{"compound": "Bi2RuTiO6", "space_group": "#12", "method": "PET-OMat-S (machine-learned potential)", "volume [Å³ per atom]": 12.9}
{"compound": "MgBeZn4S6", "space_group": "Cm", "method": "PET-MAD-S 1.6 (machine-learned potential)", "remark": "without LO-TO splitting", "top zone-centre optical mode [cm-1]": 525}
{"compound": "Cs2HfBr5I", "space_group": "I4mm", "system": "+2% biaxial strain in the (110) plane, other dimensions held", "method": "HSE06", "average nearest-neighbor distance [Å]": 2.952, "minimum first-shell distance around Cs [Å]": 4.035, "longest Cs bond length in the first coordination shell [Å]": 4.080}
{"compound": "PbCd3S3Se", "space_group": "#160", "system": "at 4 GPa", "method": "HSE06", "calculated E_gap [eV]": 1.99}
{"compound": "Sr2LaNbO6", "space_group": "#12", "method": "WC", "calculated smallest direct gap [eV]": 3.366}
{"compound": "Fe2Pd3Ni3", "space_group": "#47", "system": "-3% biaxial strain in the (001) plane", "method": "EAM (force field)", "volume [Å³ per atom]": 12.5}
{"compound": "Pb2ZnSnTe4", "space_group": "#160", "method": "PET-OMAD-S (machine-learned potential)", "C44 [GPa]": 21.58, "Poisson's ratio (Voigt–Reuss–Hill average)": 0.381, "polycrystalline longitudinal sound velocity [km s⁻¹]": 2.778, "transverse elastic wave velocity in the polycrystal [km s⁻¹]": 1.217, "Debye characteristic temperature from elastic data [K]": 131.9}
{"compound": "CoPd5Ni6", "space_group": "#25", "method": "PBEsol", "volume [Å³ per atom]": 12.3}